Calculations on CdZnGe2O6 (R3) with SevenNet-l3i5 (machine-learned potential) yield a lowest optical phonon at the zone centre (negative if imaginary) of 82.88 cm⁻¹.

Calculations on Li2PdO2 (Immm) (+3% biaxial strain in the (100) plane, other dimensions held) with RPBE yield a lowest optical phonon at the zone centre (negative if imaginary) of 168.6 cm⁻¹.

Calculations on Fe4PtNi3 (P4/mmm) with EAM (force field) yield a lowest optical phonon at the zone centre (negative if imaginary) of 107.0 cm⁻¹.

With MACE-MPA-0 (machine-learned potential), we obtain for B11 AgZr (P4/nmm, #129) (remark: doubtful: it relaxed to a cell whose proportions differ from the given one's by over 8%) a lowest optical phonon at the zone centre (negative if imaginary) of 117.1 cm⁻¹.

With PET-OMat-S (machine-learned potential), we obtain for CrCuS$_{2}$ (R3m, #160) (+3% biaxial (0001) strain at constant perpendicular cell length) a lowest optical phonon at the zone centre (negative if imaginary) of 62.09 cm⁻¹.

With PET-OMat-S (machine-learned potential), we obtain for CuMn$_{2}$Ni (R3m, #160) a lowest optical phonon at the zone centre (negative if imaginary) of 97.61 cm⁻¹.

With vdW-DF2, we obtain for BaSrHfNbO6 (Pmmm) a lowest optical phonon at the zone centre (negative if imaginary) of -44.12 cm⁻¹.

With DFT-PBEsol, we obtain for B$_{6}$Sr (Pm$\bar{3}$m, #221) (uniaxial strain ∥ [110]: -1.6%) a lowest optical phonon at the zone centre (negative if imaginary) of 151.9 cm⁻¹.